We ran HISS on the (100) surface of HfTaGe in I4/mmm (7.7 Å film) (remark: doubtful: it includes the strain energy of another functional's geometry) and found that its surface energy is 2.69 J/m2.
When a carbon-for-sulfur substitution (4-fold site) in silver thioaluminate (AgAlS₂) in P3m1 (substituted fraction x = 1/18) is calculated with DFT-PBEsol (remark: doubtful: the moment doesn't fit the electron count, so bands are partly filled on this k-mesh), the net spin moment of the cell is 1.704 μB and the largest spin moment on one atom is 0.495 μB.
We ran PBEsol+SOC on Co1 P2 Sr1 V1 in I4̄m2 and found that its magnetic moment is 0.09 μB/atom.
We ran DFT-PBEsol on C2 Ge1 Ti4 Zn1 in P6̄m2 and found that its elastic constant C33 is 267.6 GPa, its elastic constant C44 is 81.84 GPa, its Poisson's ratio (Hill average) is 0.233, its longitudinal speed of sound in a polycrystal is 7.066 km/s, its transverse speed of sound in a polycrystal is 4.170 km/s and its elastic Debye temperature is 582.0 K.